vdW-DF2 predicts that Hg$_{3}$La$_{2}$Sr (P4/mmm, no. 123) has a DOS near E$_{F}$ (about ±0.2 eV) of 0.994 states/eV per atom.

r²SCAN+SOC gives D019 Ni$_{3}$Sn (+1.2% [1$\bar{1}$00] uniaxial strain) a DOS near E$_{F}$ (about ±0.2 eV) of 0.575 states/eV per atom, a ΔE vs. the undeformed cell of 1.228 meV per atom and a tension-positive uniaxial stress of 2.531 GPa.

LDA gives C$_{2}$NTi$_{3}$ (I4/mmm, no. 139) (using the Zr$_{3}$C$_{2}$N cell parameters) a DOS near E$_{F}$ (about ±0.2 eV) of 0.355 states/eV per atom.

r²SCAN gives AsIn$_{2}$N (P4/mmm, no. 123) (at 8 GPa) a DOS near E$_{F}$ (about ±0.2 eV) of 0.358 states/eV per atom and a mean Fermi velocity ⟨v$_{F}$⟩ of 5.414 10⁵ m/s.

r²SCAN gives C54 TiSi2 (Fddd) (-2.4% biaxial strain in the (001) plane) a DOS near E$_{F}$ (about ±0.2 eV) of 0.341 states/eV per atom, a ΔE vs. the undeformed cell of 18.61 meV per atom and an average of the two in-plane principal stresses (tension taken as positive) of -9.562 GPa.

GGA-PBEsol gives CMgZr$_{2}$ (R$\bar{3}$m, no. 166) (using the MgTi$_{2}$C cell parameters) a DOS near E$_{F}$ (about ±0.2 eV) of 0.366 states/eV per atom, a mean Fermi velocity ⟨v$_{F}$⟩ of 3.403 10⁵ m/s, a free-carrier plasma energy averaged over all directions of 3.130 eV, a c-axis unscreened plasma energy of 2.492 eV, a direction-averaged resistivity scaling figure of merit (ρ$_{0λ}$) of 22.55 10⁻¹⁶ Ω m² and a basal-plane ρλ of 19.54 10⁻¹⁶ Ω m².

GGA-PBEsol gives Bi$_{2}$LaPt (P4/nmm, no. 129) a DOS near E$_{F}$ (about ±0.2 eV) of 0.673 states/eV per atom.

r²SCAN predicts that NbPt (Pmma) has a DOS near E$_{F}$ (about ±0.2 eV) of 0.824 states/eV per atom, a mean Fermi velocity ⟨v$_{F}$⟩ of 4.219 10⁵ m/s, a G$_{VRH}$ of 109.5 GPa, a modulus of elasticity (Hill average) of 286.2 GPa, a Poisson's ratio (Voigt–Reuss–Hill average) of 0.307 and a longitudinal acoustic velocity (polycrystalline average) of 5.166 km s⁻¹.

HSE06 predicts that MoAl3 (P63/mmc) (on the lattice of TiAl3) has a DOS near E$_{F}$ (about ±0.2 eV) of 0.640 states/eV per atom.

MS-PBEl predicts that In$_{3}$Zr (I4/mmm, no. 139) ((001) plane strained biaxially by -1.2%) has a DOS near E$_{F}$ (about ±0.2 eV) of 0.320 states/eV per atom, a mean Fermi velocity ⟨v$_{F}$⟩ of 7.008 10⁵ m/s, a ΔE vs. the undeformed cell of 4.286 meV per atom and an average of the two in-plane principal stresses (tension taken as positive) of -2.572 GPa.

rMS-RPBEl predicts that TaWSe3Te (P3m1) has a DOS near E$_{F}$ (about ±0.2 eV) of 0.549 states/eV per atom.

HSE06 predicts that YNi3Al2 (Cmmm) has a DOS near E$_{F}$ (about ±0.2 eV) of 0.540 states/eV per atom.

HISS gives SbRh3 (Pm-3m) (+2.4% biaxial strain in the (001) plane) a DOS near E$_{F}$ (about ±0.2 eV) of 0.213 states/eV per atom, a mean Fermi velocity ⟨v$_{F}$⟩ of 5.027 10⁵ m/s, a ΔE vs. the undeformed cell of 20.28 meV per atom and an average of the two in-plane principal stresses (tension taken as positive) of 8.825 GPa.

LDA gives ordered Mg$_{0.25}$Cd$_{0.75}$ (I4/mmm, no. 139) (using the MgAg$_{3}$ cell parameters) a DOS near E$_{F}$ (about ±0.2 eV) of 0.306 states/eV per atom and a mean Fermi velocity ⟨v$_{F}$⟩ of 11.34 10⁵ m/s.

HSE06 predicts that Ge$_{2}$SnTa (Pmc2$_{1}$, no. 26) has a DOS near E$_{F}$ (about ±0.2 eV) of 0.296 states/eV per atom.

r²SCAN gives La2NiTe (R-3m) (on the lattice of La2PtTe) a DOS near E$_{F}$ (about ±0.2 eV) of 0.609 states/eV per atom and a mean Fermi velocity ⟨v$_{F}$⟩ of 2.630 10⁵ m/s.

LDA gives GaNb$_{2}$Sb$_{2}$Sn (P$\bar{4}$m2, no. 115) a DOS near E$_{F}$ (about ±0.2 eV) of 0.380 states/eV per atom.

PBEsol+SOC predicts that AgBaZn$_{2}$ (R3m, no. 160) has a DOS near E$_{F}$ (about ±0.2 eV) of 0.591 states/eV per atom and a mean Fermi velocity ⟨v$_{F}$⟩ of 5.432 10⁵ m/s.

HSE06 gives N$_{3}$ScZr$_{2}$ (P$\bar{3}$m1, no. 164) a DOS near E$_{F}$ (about ±0.2 eV) of 0.222 states/eV per atom, a G$_{VRH}$ of 175.8 GPa, a modulus of elasticity (Hill average) of 428.4 GPa, an elastic tensor component C$_{11}$ of 482.2 GPa, an elastic tensor component C$_{12}$ of 135.8 GPa and an elastic tensor component C$_{13}$ of 142.7 GPa.

r²SCAN+rVV10 gives MoNi$_{2}$Pt (I$\bar{4}$m2, no. 119) a DOS near E$_{F}$ (about ±0.2 eV) of 0.740 states/eV per atom, a mean Fermi velocity ⟨v$_{F}$⟩ of 3.236 10⁵ m/s, a free-carrier plasma energy averaged over all directions of 4.283 eV, an in-plane Drude plasma frequency of 4.906 eV, a c-axis unscreened plasma energy of 2.625 eV and a direction-averaged resistivity scaling figure of merit (ρ$_{0λ}$) of 9.944 10⁻¹⁶ Ω m².

vdW-DF-cx gives CTa$_{2}$Zr (Cmmm, no. 65) ((001) plane strained biaxially by +1%) a DOS near E$_{F}$ (about ±0.2 eV) of 0.519 states/eV per atom, a mean Fermi velocity ⟨v$_{F}$⟩ of 3.577 10⁵ m/s, a ΔE vs. the undeformed cell of 4.319 meV per atom and an average of the two in-plane principal stresses (tension taken as positive) of 4.282 GPa.

LDA predicts that Cu$_{3}$Ni$_{4}$ (R3, no. 146) (using the Pt$_{4}$Cu$_{3}$ cell parameters) has a DOS near E$_{F}$ (about ±0.2 eV) of 1.448 states/eV per atom, a spin polarization near the Fermi level of -65.38 % and a maximum spin magnetic moment on a single atom of 0.475 μB.

WC gives AuPb (P21/m) a DOS near E$_{F}$ (about ±0.2 eV) of 0.411 states/eV per atom.

vdW-DF3-opt1 predicts that ReTa$_{4}$W (P4/mmm, no. 123) has a DOS near E$_{F}$ (about ±0.2 eV) of 0.661 states/eV per atom.

r²SCAN+rVV10 gives CNVW$_{3}$ (Imm2, no. 44) ((010) plane strained biaxially by +3%) a DOS near E$_{F}$ (about ±0.2 eV) of 0.404 states/eV per atom.

optB86b-vdW gives As2Te5 (C2/m) a DOS near E$_{F}$ (about ±0.2 eV) of 0.111 states/eV per atom.

HSE06 predicts that 1T-palladium diselenide (-2% [0001] uniaxial strain) has a DOS near E$_{F}$ (about ±0.2 eV) of 0.301 states/eV per atom, a mean Fermi velocity ⟨v$_{F}$⟩ of 5.314 10⁵ m/s, a ΔE vs. the undeformed cell of 0.850 meV per atom and a tension-positive uniaxial stress of -0.389 GPa.

HSE06+D3(BJ) predicts that HfSe$_{2}$Te$_{2}$Zr (C2/m, no. 12) ((100) plane strained biaxially by -0.8%) has a DOS near E$_{F}$ (about ±0.2 eV) of 0.099 states/eV per atom, a ΔE vs. the undeformed cell of 1.321 meV per atom and an average of the two in-plane principal stresses (tension taken as positive) of -0.951 GPa.

r²SCAN+D3(BJ)-ATM predicts that C54 titanium digermanide ((100) plane strained biaxially by +1%) has a DOS near E$_{F}$ (about ±0.2 eV) of 0.345 states/eV per atom, a ΔE vs. the undeformed cell of 3.047 meV per atom and an average of the two in-plane principal stresses (tension taken as positive) of 2.986 GPa.

r²SCAN predicts that Fe2NiPb (F-43m) has a DOS near E$_{F}$ (about ±0.2 eV) of 0.488 states/eV per atom, a mean Fermi velocity ⟨v$_{F}$⟩ of 4.884 10⁵ m/s, a spin polarization near the Fermi level of -28.82 % and a maximum spin magnetic moment on a single atom of 3.042 μB.

optB88-vdW gives rock-salt scandium nitride (Fm$\bar{3}$m, no. 225) ((110) plane strained biaxially by +3%) a DOS near E$_{F}$ (about ±0.2 eV) of 0.018 states/eV per atom, a ΔE vs. the undeformed cell of 28.39 meV per atom and an average of the two in-plane principal stresses (tension taken as positive) of 12.71 GPa.

SCAN+rVV10 predicts that BaRu$_{2}$Sn (R$\bar{3}$m, no. 166) has a DOS near E$_{F}$ (about ±0.2 eV) of 0.549 states/eV per atom, a mean Fermi velocity ⟨v$_{F}$⟩ of 4.294 10⁵ m/s, a spin polarization near the Fermi level of 36.81 % and a maximum spin magnetic moment on a single atom of 0.760 μB.